Calculated properties

Task: estimate the the study of a defect (r²SCAN, against HSE06's band edges, with one trapped carrier's self-interaction removed) result for an interstitial iodine atom (I$_\text{i}$) in Zn$_{2}$SiO$_{4}$ (space group Pbca, orthorhombic).
Answer: E$_{f}$(defect) at E$_{F}$ = (E$_{V}$ + E$_{C}$)/2 for the most favorable chemical potentials 5.30 eV and interstitial formation energy at mid-gap (elemental reference) 4.24 eV

Q: What does the study of a defect (r²SCAN+rVV10, against HSE06's band edges) give for an interstitial sulfur atom (S$_\text{i}$) in ordered Hg$_{0.75}$Cd$_{0.25}$Te (space group P$\bar{4}$3m, cubic)?
A: The E$_{f}$(defect) at E$_{F}$ = (E$_{V}$ + E$_{C}$)/2 for the most favorable chemical potentials is 1.63 eV and the interstitial formation energy at mid-gap (elemental reference) is 1.09 eV.

Q: What does the study of a defect (r²SCAN, against HSE06's band edges) give for an interstitial copper atom (Cu$_\text{i}$) in Ag$_{3}$SbSe$_{4}$ (space group I$\bar{4}$2m, tetragonal)?
A: The E$_{f}$(defect) at E$_{F}$ = (E$_{V}$ + E$_{C}$)/2 for the most favorable chemical potentials is 0.56 eV and the interstitial formation energy at mid-gap (elemental reference) is 0.20 eV.

Task: estimate the the study of a defect (r²SCAN, against HSE06's band edges) result for O on Se's site in AgCuHgSiSe4 (space group I-4).
Answer: E$_{f}$(defect) at E$_{F}$ = (E$_{V}$ + E$_{C}$)/2 for the most favorable chemical potentials 2.10 eV

Q: What does the study of a defect (r²SCAN, against HSE06's band edges) give for an interstitial copper atom (Cu$_\text{i}$) in Ta$_{3}$N$_{5}$ (space group Cmcm, orthorhombic)?
A: The E$_{f}$(defect) at E$_{F}$ = (E$_{V}$ + E$_{C}$)/2 for the most favorable chemical potentials is 0.38 eV and the mid-gap formation enthalpy ΔH$_{f}$ of the Cu interstitial (Δμ_Cu = 0 relative to the element) is 0.38 eV.

Q: What does the study of a defect (r²SCAN, against HSE06's band edges) give for rhenium substituting for germanium (Re$_\text{Ge}$) in BeZnGe$_{2}$N$_{4}$ (space group I$\bar{4}$, tetragonal)?
A: The E$_{f}$(defect) at E$_{F}$ = (E$_{V}$ + E$_{C}$)/2 for the most favorable chemical potentials is 3.33 eV and the formation energy of the defect on its preferred site (Fermi level at midgap, most favourable chemical potentials) is 3.26 eV.

Task: estimate the the study of a defect (r²SCAN, against HSE06's band edges) result for an interstitial zinc atom (Zn$_\text{i}$) in ordered Hf$_{0.75}$Zr$_{0.25}$O$_{2}$ (space group P$\bar{1}$, triclinic).
Answer: E$_{f}$(defect) at E$_{F}$ = (E$_{V}$ + E$_{C}$)/2 for the most favorable chemical potentials 1.99 eV and interstitial formation energy at mid-gap (elemental reference) 1.99 eV

Task: estimate the the study of a defect (r²SCAN, against HSE06's band edges) result for interstitial Cu in Ca6Si2O (space group P21/c).
Answer: E$_{f}$(defect) at E$_{F}$ = (E$_{V}$ + E$_{C}$)/2 for the most favorable chemical potentials 0.99 eV and interstitial formation energy at mid-gap (elemental reference) 0.74 eV